According to HSE, LaTaNbIr2 in I-4m2 has a ΔH_f of -0.70 eV atom⁻¹.
At the GGA-PBEsol level, ZnY3N in Pmmm shows a ΔH_f of -0.78 eV atom⁻¹.